DFT results

Compound, Functional, Remark, D(0 K) [eV]
gas-phase dissociation CoMe(CO)2⁺ → CoMe(CO)⁺ + CO, ωB97M-V//ωB97X-D3(BJ), "not checked against measurements; unsure, as CCSD(T) disagrees; a ground state's spin is unsure", 0.96